Simulation summary

[r2SCAN] YZn₁₁Si (C2/m, No. 12): average QTAIM charge of Y = 1.60 e, average QTAIM charge of Zn = -0.09 e, average QTAIM charge of Si = -0.57 e
[r2SCAN] Li₂TaSbO₆ (R3, No. 146): average QTAIM charge of Li = 0.90 e, average QTAIM charge of Ta = 3.07 e, average QTAIM charge of Sb = 3.14 e, average QTAIM charge of O = -1.34 e